DFT results

[DFT-HSE06] Zr₅TaSi₄ in P4/m, #83, neutral Si vacancy, 30-atom cell, chemical potentials of the pure elements (remark: doubtful: it includes the strain energy of another functional's geometry): defect formation enthalpy ΔHf = 3.90 eV
[LAK] InBiSe₂ in R3m, #160, neutral Se vacancy (site 1 of 2), 28-atom cell, chemical potentials of the pure elements (remark: doubtful: it includes the strain energy of another functional's geometry): defect formation enthalpy ΔHf = 1.63 eV
[MACE-MPA-0 (machine-learned potential)] SrRhSn in P4/nmm, #129, neutral Rh vacancy, 24-atom cell, chemical potentials of the pure elements: defect formation enthalpy ΔHf = 0.82 eV
[PET-OMat-S (machine-learned potential)] KNaSr₂Br₆ in R3, #146, neutral Br vacancy (site 2 of 2), 30-atom cell, chemical potentials of the pure elements: defect formation enthalpy ΔHf = 3.82 eV
[DFT (LDA)] Fe2TlS2 in I4/mmm, neutral S-on-Tl antisite, 25-atom cell, from the pure elements (remark: doubtful: it includes the strain energy of another functional's geometry): defect formation enthalpy ΔHf = 0.29 eV
[DFT-HSE06] AuCu14Zn in Amm2, neutral N interstitial, 48-atom cell, from the pure elements (remark: doubtful: it includes the strain energy of another functional's geometry): defect formation enthalpy ΔHf = 2.25 eV
[optB88-vdW] MgCdZn₃O₅ in Cm, #8, neutral interstitial Mg, 30-atom cell, chemical potentials of the pure elements (remark: doubtful: it includes the strain energy of another functional's geometry): defect formation enthalpy ΔHf = 0.36 eV
[AM05] Cs₂LiYI₆ in Fm3̄m, #225, neutral antisite Y on the Li sublattice, 40-atom cell, chemical potentials of the pure elements (remark: doubtful: it includes the strain energy of another functional's geometry): defect formation enthalpy ΔHf = 1.80 eV
[MACE-MPA-0 (machine-learned potential)] KGdS₂ in R3̄m, #166, neutral Gd vacancy, 28-atom cell, chemical potentials of the pure elements: defect formation enthalpy ΔHf = 8.52 eV
[DFT-r2SCAN] MgTa3Fe8 in P3m1, neutral Ta vacancy (next to 12 Fe, 3 Mg and 1 Ta), 36-atom cell, from the pure elements: defect formation enthalpy ΔHf = 3.65 eV
[DFT-HSE06] TaWMo₂N₄ in C2, #5, neutral interstitial N, 24-atom cell, chemical potentials of the pure elements (remark: doubtful: it includes the strain energy of another functional's geometry): defect formation enthalpy ΔHf = 2.40 eV
[SevenNet-l3i5 (machine-learned potential)] LaNi6Cu6 in C2/m, neutral Cu vacancy (site 3 of 3), 26-atom cell, from the pure elements: defect formation enthalpy ΔHf = 1.02 eV
[optB88-vdW] Zr₃TiTe₈ in C2/m, #12, neutral Te vacancy (site 1 of 4), 24-atom cell, chemical potentials of the pure elements (remark: doubtful: it includes the strain energy of another functional's geometry): defect formation enthalpy ΔHf = 2.84 eV
[vdW-DF-C09] Mg₂Ir₂Ga in P4/mbm, #127, neutral Ga vacancy, 40-atom cell, chemical potentials of the pure elements (remark: doubtful: it includes the strain energy of another functional's geometry): defect formation enthalpy ΔHf = 3.90 eV
[DFT-PBEsol] HfZr₄TiSi₄ in P4/m, #83, neutral antisite Ti on the Zr sublattice, 30-atom cell, chemical potentials of the pure elements: defect formation enthalpy ΔHf = 0.50 eV
[DFT-PBEsol] BaPdP in P2₁3, #198, neutral C interstitial defect, 24-atom cell, chemical potentials of the pure elements: defect formation enthalpy ΔHf = 2.73 eV
[r²SCAN+D4] Ag₆Al₅ in Cm, #8, neutral Al vacancy (next to 8 Ag and 4 Al), 33-atom cell, Al-rich growth conditions (remark: doubtful: it includes the strain energy of another functional's geometry): defect formation enthalpy ΔHf = 0.67 eV
[DFT-HSE06] Mg₂FeGa₃ in P6₃/mmc, #194, neutral antisite Ga on the Fe sublattice, 36-atom cell, chemical potentials of the pure elements (remark: doubtful: it includes the strain energy of another functional's geometry): defect formation enthalpy ΔHf = 0.17 eV
[DFT-PBEsol] Ca₂Ir₂GaSi in P4mm, #99, neutral antisite Ir on the Ca sublattice (8-fold site), 24-atom cell, chemical potentials of the pure elements: defect formation enthalpy ΔHf = 2.67 eV
[MACE-MPA-0 (machine-learned potential)] Sr2PtNi3Sb4 in P-4m2, neutral Sb vacancy (site 1 of 3), 30-atom cell, from the pure elements: defect formation enthalpy ΔHf = 1.52 eV
[DFT-PBEsol] In4Sb3Se in I-42m, neutral Se vacancy, 32-atom cell, from the pure elements: defect formation enthalpy ΔHf = 0.87 eV
[DFT-PBEsol] In₂Ga₅As₆Sb in Cm, #8, neutral interstitial Ga, 42-atom cell, chemical potentials of the pure elements (remark: doubtful): defect formation enthalpy ΔHf = 1.79 eV
[BLYP] Ta₂VO₆ in P3̄1m, #162, neutral H interstitial defect, 27-atom cell, chemical potentials of the pure elements (remark: doubtful: it includes the strain energy of another functional's geometry): defect formation enthalpy ΔHf = 0.88 eV
[DFT-PBEsol] Fe2Co3Pd3 in P-4m2, neutral Co vacancy (next to 2 Co, 4 Fe and 6 Pd), 32-atom cell, from the pure elements: defect formation enthalpy ΔHf = 1.58 eV